Computed values

| Formula | Symmetry | System | Functional | Remark | Net moment [μB per atom] |
|---|---|---|---|---|---|
| MnCo5Ga2 | I4/mmm | (100) surface, 8.0 Å film | r²SCAN | - | 1.4 |
| SnNi₅ | Cmmm | - | GGA-PBEsol | doubtful | 0.0 |
| Ag₄TiSc | P4/mmm | - | GGA-PBEsol | - | 0.1 |
| Co₅Ta | Cmmm | - | LDA | - | 0.7 |
| CoPd2Ni | R3m | (11-20) surface, 5.3 Å film | LDA | - | 0.8 |
| Co3NiSiGe | Pmn21 | (100) surface, 7.4 Å film | GGA-PBEsol | - | 0.4 |
| FeCuSb | P4/nmm | (100) slab, 7.7 Å slab | GGA-PBEsol | - | 0.8 |
| GaMnMg₂N₄ | Pmn2₁ | - | HSE | - | 0.2 |
| A-Gd₂O₃ | - | - | HISS | - | 2.8 |
| DyAl2Si2 | P-3m1 | - | r²SCAN | not the ground state | 0.9 |
| CoPd3 | P4/mmm | (110) surface, 7.6 Å film | HSE | - | 0.8 |
| Co₃FeGe | Cmcm | (110) slab, 7.6 Å slab | HSE03 | - | 1.7 |
| Pd₃Ni₂Fe₃ | Cmmm | - | WC | - | 1.4 |
| CrAsTe | P2₁3 | - | GGA-PBEsol | - | 1.0 |
| Ni₂PtCo | I4̄m2 | (100) slab, 7.2 Å slab | GGA-PBEsol | - | 0.9 |
| SnFe₃ | Pm3̄m | (111) slab, 6.5 Å slab | GGA-PBEsol | doubtful | 1.7 |